With r²SCAN, we obtain for C_Si in alpha-quartz silicon(IV) oxide (charge 0, C2 symmetry, local vibrational mode: the 5th highest of 6, in a phonon gap) a share of the mode's kinetic energy (on an O 1.40 Å from the defect's C, the lower in share of 2 such) of 0.09, a share of the mode's kinetic energy (on a nearby Si, the 3rd highest in share of 4 such) of 0.04 and a share of the mode's kinetic energy (on a nearby Si, the 4th highest in share of 4 such) of 0.04.
With r²SCAN, we obtain for the Ga_Al–H_i pair in α-aluminum(III) oxide in R-3c, rhombohedral (charge +1, C1 symmetry, local vibrational mode: the 3rd highest of 3, a bend or wag of H across its bond to O) (remark: may lie within the host's longitudinal optical band) a share of the mode's kinetic energy (on the defect's H) of 0.58, a share of the mode's kinetic energy (on an O 0.99 Å from the defect's H) of 0.10 and an angle of the motion from the c axis (for the defect's H) of 76 degrees.